DFT results

Calculations on a neutral Al-on-Cu antisite defect in cubic AgCuAl6 (space group Fm-3m) (32-atom cell) with PBEsol yield a DOS near E_F (about ±0.4 eV) of 0.402 states/eV per atom.
With r²SCAN+SOC, we obtain for NbMnFeAl (space group F-43m) a DOS near E_F (about ±0.2 eV) of 0.757 states/eV per atom, a maximum atom-resolved spin moment of 3.061 μB and a maximum magnitude of the site-projected orbital moment of 0.041 μB.